Within DFT-r2SCAN, WRuCoSi$_{3}$ in Pmm2 is found to have a formation energy of -0.2 eV atom⁻¹. Within mBEEF, CoAgInSb in P2/m is found to have a calculated bandgap energy of 0.0 eV.